Simulation summary

hybrid DFT (HSE06) predicts that La on Hf's site next to interstitial H in HfO2 (Pca21) (charge +1, spin 1/2, about C1 symmetry, nucleus: O with 1 O at 2.07 Å and 4 Hf at 2.21 to 2.29 Å, 2.07 Å from the atom with the most spin) (remark: a lower, rearranged state exists; the electron may be partly the host's own) has a ¹⁷O principal hyperfine coupling constant (smallest in magnitude) of -4.83 MHz, an intermediate-magnitude principal value of the ¹⁷O hyperfine tensor of -5.31 MHz, a ¹⁷O HFC principal value Aii (greatest in magnitude) of -202 MHz and a core spin-polarisation contribution to A_iso(¹⁷O) of 56.0 MHz.